DFT results

1. amorphous Al2O3 on bixbyite In2O3(001), O vacancy (charge +2; 1.9 Å into the amorphous Al2O3 from the interface; nearest its centre are O at 1.9 Å, Al at 1.9 Å and O at 2.1 Å) in a stack: PBEsol on HSE06 geometries (remark: atoms' shifts narrowly missed their lab check; one small model of the interface; includes a wider rearrangement of the stack) initial-state shift in the 2p binding energy of one aluminum atom caused by the defect centered 3.2 Å away 0.44 eV, initial-state shift in the 2p binding energy of one aluminum atom caused by the defect centered 3.4 Å away -0.23 eV, initial-state shift in the 2p binding energy of one aluminum atom caused by the defect centered 3.6 Å away 0.75 eV, defect-induced O 1s XPS binding energy shift in the initial-state approximation for the one atom of the lower-valued of 2 types located 3.6 Å from the center of the defect 0.34 eV, initial-state contribution to the defect-induced O 1s binding-energy shift ΔE$_{B}$ of an individual atom 3.6 Å from the defect center (algebraically higher of 2 distinct shifts at that distance) 0.58 eV, initial-state shift in the 2p binding energy of one aluminum atom caused by the defect centered 3.8 Å away 0.16 eV